cubic CoFe2O4 (cobalt iron oxide) in Fd-3m, +0.5% biaxial strain in the (001) plane
functional: SevenNet-0 (machine-learned potential)
V/N: 11 Å³/atom

rhombohedral In2PN in R3m, at 1 GPa
functional: PET-MAD-S 1.6 (machine-learned potential)
V/N: 20 Å³/atom

monoclinic PdNi3GeSi3 in Pm, -2.25% biaxial strain in the (100) plane
functional: DFT (PBEsol)
maximum distance from Ge to its first-shell neighbors: 2.807 Å
ε⊥ (normal to the (100) plane): 2.652 %

Ga4TeSe2S in R3m, +1.2% biaxial strain in the (0001) plane
functional: CHGNet 0.3.0+D3(BJ) (machine-learned potential)
V/N: 24 Å³/atom

ZrO2 in Pca21, +1% biaxial strain in the (100) plane
functional: DFT (PBE)
remark: doubtful
effective mass of electrons: 1.88 m_0

HfTi3O8 in Cm
functional: GFN1-xTB (tight binding)
remark: doubtful
V/N: 11 Å³/atom

RuCu3Al8 in C222, -1% biaxial strain in the (010) plane
functional: PET-MAD-S 1.6 (machine-learned potential)
V/N: 15 Å³/atom

galena (PbS) in Fm-3m
functional: GW (G0W0@PBE)
calculated energy gap: 0.8 eV
observed: band gap = 0.4 eV (298 K)